Calculated properties

1. Cu3NiO6 in P1: r2SCAN+U (remark: the magnetic order is undecided) net magnetization 0.10 μB per atom
2. cubic Mn6GaSiC2 in Fm-3m: r²SCAN net magnetization 0.00 μB per atom
3. orthorhombic MgAl2Se4 in Pnma: r²SCAN net magnetization 0.00 μB per atom
4. triclinic PtAu2ZrO5 in P-1: r²SCAN net magnetization 0.00 μB per atom
5. BaAg3P in P63/mmc: r²SCAN net magnetization 0.00 μB per atom
6. rhombohedral Ga3S4 in R-3m: r2SCAN+rVV10 net magnetization 0.00 μB per atom
7. LiLa4MoTc2O12 in P-1: HSE net magnetization 0.15 μB per atom
8. hexagonal W3SiN5 in P-62m: r²SCAN net magnetization 0.00 μB per atom
9. trigonal In2WO6 in P321: r2SCAN+rVV10 net magnetization 0.00 μB per atom
10. cubic VW in Pm-3m: r²SCAN net magnetization 0.00 μB per atom
11. MgAg4Bi2 in P3: r2SCAN+rVV10 net magnetization 0.00 μB per atom
12. monoclinic Ag6Au2Te3S in C2: r2SCAN+rVV10 net magnetization 0.00 μB per atom
13. rhombohedral La6BiO12 in R-3: r²SCAN net magnetization 0.05 μB per atom
14. Li2Sr2O3 in I4/mmm: r²SCAN net magnetization 0.00 μB per atom
15. triclinic ZnSbCl7 in P-1: r2SCAN+rVV10 net magnetization 0.00 μB per atom
16. rhombohedral HfSi2N4 in R-3m: r²SCAN net magnetization 0.00 μB per atom
17. cubic Sc6Ru8Ir8Si7 in Fm-3m: r²SCAN net magnetization 0.00 μB per atom
18. monoclinic ZnAl3O5 in C2/c: r²SCAN net magnetization 0.00 μB per atom
19. cubic NaZnBi in F-43m: r2SCAN+rVV10 net magnetization 0.00 μB per atom
20. tetragonal Rh2VO6 in P42/mnm: r²SCAN net magnetization 0.09 μB per atom
21. orthorhombic Sc2Ir2B in Imma: r²SCAN (remark: the magnetic order is undecided) net magnetization 0.01 μB per atom
22. hcp Re in P63/mmc: r²SCAN net magnetization 0.00 μB per atom
23. orthorhombic Mn2NCl in Pna21: r2SCAN+U+rVV10 net magnetization 0.00 μB per atom
24. orthorhombic SrCu2O3 in Cmmm: r²SCAN net magnetization 0.00 μB per atom
25. rhombohedral Pa2GeS in R-3m: r²SCAN net magnetization 0.00 μB per atom
26. tetragonal Ba3Sc2Cr2Si2O5 in I4/mmm: SCAN (remark: the magnetic order is undecided) net magnetization 0.43 μB per atom
27. monoclinic Sn3O2 in P2: r2SCAN+rVV10 net magnetization 0.00 μB per atom
28. orthorhombic NdPd3H4 in P21212: r2SCAN+rVV10 (remark: 4f moments left out) net magnetization 0.00 μB per atom
29. orthorhombic La2Cr2B3 in Pmma: r²SCAN net magnetization 0.00 μB per atom
30. Pt2Se in P4/nmm: r2SCAN+rVV10 net magnetization 0.00 μB per atom
31. tetragonal Nd4Ru2O9 in P-4: r²SCAN (remark: 4f moments left out) net magnetization 0.00 μB per atom
32. orthorhombic AuScTe3 in Pnma: r2SCAN+rVV10 net magnetization 0.00 μB per atom